Calculated properties

At the DFT (PBEsol) level, Co2 Ni4 Pd3 in C2/m shows an electronic density of states near the Fermi level (within about 0.2 eV) of 1.130 states/eV per atom, a spin polarization P close to the Fermi level of -72.64 % and a largest on-site spin moment of 1.864 μB.
According to SevenNet-l3i5 (machine-learned potential), Ba1 C5 La1 Ti2 in P4/mmm has a second-order elastic constant C44 of 39.48 GPa, a Poisson's ratio (Voigt–Reuss–Hill average) of 0.369, a longitudinal wave velocity of the polycrystalline aggregate of 6.417 km s⁻¹, a polycrystalline transverse sound velocity of 2.928 km s⁻¹ and a Debye temperature (elastic) of 389.9 K.
At the MACE-MPA-0 (machine-learned potential) level, Rh1 Zn7 in Fm3̄m shows a lowest Γ-point phonon frequency excluding acoustic modes (imaginary reported as negative) of 84.68 cm-1.
At the SevenNet-0+D3(BJ) (machine-learned potential) level, Al2 F2 Ge1 O8 Si1 Zn2 in C2 shows a formation energy of -2.44 eV/atom.
According to PBEsol+D3(BJ), Ca3 P1 Sb1 in Pmmn has a directionally averaged hole effective mass (harmonic mean) of 0.422 m₀ and a median of the optical transition energies of 2.960 eV.
According to MACE-MPA-0 (machine-learned potential), HfFeRhTl in F-43m (remark: without LO-TO splitting) has a maximum zone-center phonon frequency (no LO-TO splitting) of 164 cm-1.
According to r²SCAN+D3(BJ)-ATM, chlorogermane in Cmc2₁ (at 2 GPa) (remark: doubtful) has a directionally averaged hole effective mass (harmonic mean) of 1.111 m₀.
At the mTASK level, scandium nitride in P4₂/mnm (on the lattice of GaN) shows a calculated band-gap energy of 2.92 eV. In the lab, unstrained ScN (Fm-3m) shows a band gap of 0.9 eV.
According to DFT (PBEsol), ZrMoCN in P3m1 has a volume per atom of 11.3 Å³ per atom.
At the r2SCAN meta-GGA level, I1 In2 Li1 S3 in Cm (remark: doubtful) shows a directionally averaged hole effective mass (harmonic mean) of 0.980 m₀.
According to r2SCAN meta-GGA, Co1 Pd1 Si2 in P4mm has a formation energy of -0.32 eV/atom.
At the HSE06 hybrid DFT level, Hg3 Se5 Te1 Zn3 in C2/m (remark: doubtful: it includes the strain energy of another functional's geometry) shows a formation energy of -0.25 eV/atom.
According to r²SCAN+D3(BJ), Ag1 Au1 Bi2 Sr2 in P4̄m2 (+2% uniaxial strain along [100]) has an electronic density of states near the Fermi level (within about 0.2 eV) of 0.058 states/eV per atom, an energy difference ΔE with respect to the unstrained lattice of 1.784 meV/atom and a stress along the uniaxial loading direction (positive for tension) of 0.963 GPa.
According to PBEsol+DMFT, MgVO3 in Cmcm (-2% biaxial strain in the (010) plane) has a largest long-lived d-shell local moment in the paramagnetic state of 1.013 μB and a largest instantaneous d-shell magnetic moment of 1.586 μB.
At the r2SCAN meta-GGA level, Ge3 Mn1 S2 Te2 in R3̄m shows a formation energy of -0.23 eV/atom.
At the DFT (PBEsol) level, Ni1 Ru3 in P4/mmm shows a volume per atom of 12.7 Å³ per atom.
According to DFT (PBEsol), wurtzite CdTe in P63mc (+1.5% shear strain between [0001] and [11-20]) has an electron effective mass of 0.06 m₀. In the lab, unstrained CdTe (F-43m) shows an electron mass of 0.095 m_e.
According to PBEsol+SOC, Ni7 Ta1 in C2/m has an electronic density of states near the Fermi level (within about 0.2 eV) of 1.312 states/eV per atom, a largest on-site spin moment of 0.189 μB and a magnitude of the largest atomic orbital magnetic moment of 0.018 μB.
At the r²SCAN+D3(BJ) level, W4Se5S3 in Cm (remark: doubtful) shows an electron effective mass of 0.51 m₀.
At the HSE06+D3(BJ) level, C2 N2 S1 in Pbca (+3% biaxial strain in the (100) plane) shows a calculated band-gap energy of 5.05 eV.
According to DFT (PBEsol), Fe2 Pd1 Pt1 Te8 in C2/m (-1% biaxial strain in the (001) plane) (remark: doubtful) has a mean nearest-neighbour (NN) spacing of 2.571 angstrom and a minimum first-shell distance around Te of 2.542 angstrom.
According to GFN1-xTB (tight binding), Rh6Pt in C2/m (+1.6% uniaxial strain along [010]) has an energy difference ΔE with respect to the unstrained lattice of 2.219 meV/atom and a stress along the uniaxial loading direction (positive for tension) of 2.610 GPa.
At the DFT (PBEsol) level, cesium hexafluoroaluminate in I4/m shows a formation energy of -3.16 eV/atom.
At the DFT (PBEsol) level, Hf2ZrSiO8 in P-42m shows a volume per atom of 10.4 Å³ per atom.